[PBEsol+DMFT] TiMoS2Se2 (P3m1), Br substituting for S (next to 3 Ti), 1 in 8: largest paramagnetic-state d-shell local moment at long times = 0.206 μB, largest instantaneous d-shell magnetic moment = 1.760 μB